{"formula": "cubic PdNi3Ru4P4", "sg": "P-43m", "xc": "LAK", "remark": "doubtful", "density of states within about 0.4 eV of the Fermi level [states/eV per atom]": 0.503}
{"formula": "tetragonal ordered BeZn0.5Hg0.5S2", "sg": "P-42m", "case": "(001) in-plane biaxial strain of -1%", "xc": "GGA-PBEsol", "remark": "without LO-TO splitting", "top optical phonon [cm⁻¹]": 549}
{"formula": "Mg3HfZr2N6", "sg": "C2/m", "xc": "r²SCAN", "static permittivity": 47}
{"formula": "monoclinic ordered AgIn0.5Ga0.5F3", "sg": "C2/m", "case": "at the lattice parameters of Ag2AuGaF6", "xc": "HSE", "computed smallest direct gap [eV]": 2.738}